wurtzite gallium(III) nitride, B(Ga)-Ca(Ga), lowest-energy structure taken separately for each charge by HSE06 (remark: it may have changed its form; not checked against measurements) -> thermodynamic transition level ε(0/-1) relative to the valence band maximum under -2% biaxial strain in the (001) plane 0.781 eV
4H-silicon carbide, O(C)-Sc(Si), lowest-energy structure taken separately for each charge by HSE06 (remark: a charge isn't stable at this strain; not checked against measurements) -> thermodynamic transition level ε(0/-1) relative to the valence band maximum under -2% biaxial strain in the (001) plane 2.355 eV
β-silicon nitride, Si(N)-Ti(Si), lowest-energy structure taken separately for each charge by HSE06 (remark: the spin is unsure; the supercell may bias an open shell's anisotropy; its two charges lie on unlike sites or axes; a charge isn't stable at this strain; not checked against measurements) -> thermodynamic transition level ε(+2/+1) relative to the valence band maximum under -2% biaxial strain in the (001) plane 2.683 eV